When K₃Ca₂SbO₆ (space group C2/m) is calculated with HSE, the calculated band gap Eg is 4.5 eV.

When NaPbF3 (space group R3c) is calculated with HSE, the calculated band gap Eg is 5.7 eV.